Calculated properties

crystal; space group; case; theory; remark; result
CrMo₃N₄ (101̄0) surface; No. 164; 4.9 Å film; r2SCAN meta-GGA; doubtful; calculated band gap 0.00 eV
CuCaP; No. 194; neutral point defect Cu_P, 24-atom cell; DFT-LDA; -; density of states within about 0.4 eV of the Fermi level 0.249 states/eV per atom
Sn₂TeSSe₂; No. 10; sheet, 2 layers; PBEsol+D3(BJ); -; calculated band gap 0.00 eV
AlInO₃; No. 155; neutral point defect Al_In, 40-atom cell; HSE06@PBE; -; "calculated widest gap near the Fermi level 3.848 eV; calculated gap between filled and empty levels 3.848 eV"
PtTe; No. 166; neutral point defect v_Te, 28-atom cell; DFT (PBE); -; "mean outward shift of the defect site's first shell of neighbours 0.020 Å; largest shift of a host atom 0.272 Å"
W₃TaS₈; No. 25; neutral point defect v_W (site 2 of 3), 24-atom cell, from the pure elements; r2SCAN+rVV10; doubtful: it includes the strain energy of another functional's geometry; formation energy 6.57 eV
MnZn3; P4/mmm; neutral Zn vacancy (site 2 of 2), 32-atom cell; DFT (PBE); -; "mean outward shift of the defect site's first shell of neighbours -0.039 Å; largest shift of a host atom 0.102 Å"
hexagonal Mo₅Si₃; -; point defect Cr_Mo (15-fold site), 1 in 20; DFT (PBE); -; "lattice constant a 7.287 Å; lattice constant c 5.069 Å; mean distance from the doped site to its 15 nearest neighbours 2.925 Å; change in volume per atom -0.310 %"
AlGa₃As₂PSb; No. 6; -; GFN1-xTB (tight binding); -; volume 24.1 Å³/atom
GeSi4C4Sn; Cm; Al substituting for Si (site 1 of 4), 1 in 12; r2SCAN meta-GGA; -; density of states within about 0.4 eV of the Fermi level 0.046 states/eV per atom
hexagonal Laves phase FeBe₂ (101̄0) surface; -; 10.8 Å film; DFT (PBEsol); -; "mean distance to the nearest neighbour 2.142 Å; distance between the film's outermost nuclei 9.806 Å; shortest distance between two atoms 1.961 Å"
CuPt-ordered In₀.₅Ga₀.₅P (112̄0) surface; No. 160; 8.1 Å film; DFT (PBE); -; surface energy 0.58 J/m2